First-principles data

At the PBEsol level, orthorhombic Pt10PbSnSi2 (space group Pmmm) (+3.6% shear strain between [100] and [010]) shows an average nearest-neighbor distance ⟨d_NN⟩ of 2.527 Å, a shortest Pb–neighbor distance in the first coordination shell of 2.847 Å and a longest center-to-vertex distance in the Pb coordination polyhedron of 2.951 Å.